{"formula": "Y2S", "sg": "P4/nmm", "case": "same cell size and shape as Sc2S", "xc": "HSE06", "density of states within about 0.2 eV of the Fermi energy [states/eV per atom]": 0.365}
{"formula": "Sn4Ge7Si", "sg": "P3m1", "case": "-2% biaxial strain in the (0001) plane", "xc": "MACE-MPA-0 (machine-learned potential)", "wavenumber of the lowest-lying optical phonon at the Brillouin zone centre (negative if imaginary) [cm^-1]": 28.89}
{"formula": "LaAuSe2", "sg": "C2/m", "case": "ε_biax = -1% in the (001) plane", "xc": "SevenNet-0 (machine-learned potential)", "E_strain [meV atom⁻¹]": 0.769, "mean biaxial stress (tension positive) [GPa]": -0.387}
{"formula": "Au2SnSb", "sg": "R-3m", "case": "-0.75% biaxial strain in the (11-20) plane", "xc": "PET-OMat-S (machine-learned potential)", "E_strain [meV atom⁻¹]": 0.715, "mean biaxial stress (tension positive) [GPa]": -0.655}